LAK on r²SCAN geometries predicts that an O atom (bonded to 1 In and 2 Ga; 2.68 Å from the defect) at interstitial H (charge +1; as a hydroxyl; nearest metals Zn at 2.6 Å, In at 2.6 Å, In at 2.7 Å, Ga at 3.4 Å and Ga at 3.4 Å) in amorphous InGaZnO4 (cooled at 270 K/ps) (remark: such values missed their lab check; a learned potential made the glass) has a ¹⁷O quadrupolar coupling constant C_Q of 5.16 MHz.

transition-state theory on HSE06-D3(BJ)//r²SCAN+rVV10 gives the reaction O-H* + HfCp(NMe2)3 → O-Hf(C5H5)(NMe2)2* + HNMe2 (HfCp(NMe2)3 = (cyclopentadienyl)tris(dimethylamido)hafnium) at a full inhibitor layer of pivalic acid (bound by tBuCOOH + OH* → C5H9O2* + H2O; 2.8 per nm²), less one molecule per cell, on a-SiO2 with an OH site density of 4.1 sites/nm² (10 Pa gas pressure, 1.45 nm² cell) (remark: not checked against measurements; an unconfirmed saddle; one patch of a glass that a learned potential made; the slab has a lower form; with estimated vibrations) an Arrhenius activation energy of the reaction from the adsorbed state at 250 °C of 0.91 eV, a log10 of the rate constant from the adsorbed state in s⁻¹ at 250 °C of 1.7, a lg(k_rev/s⁻¹), T = 250 °C of 12.1 and a base-10 logarithm of the reactive sticking coefficient, 250 °C of -8.2.